Simulation summary

ScMnFe2C [#123] by r²SCAN -> density of states within about 0.4 eV of the Fermi level 0.848 states/eV per atom, spin polarisation near the Fermi level -34.55 %, largest spin moment on one atom 2.285 μB
EuCa2SnPb3 [#15] by GGA-PBEsol -> net magnetic moment 1.0 μB per atom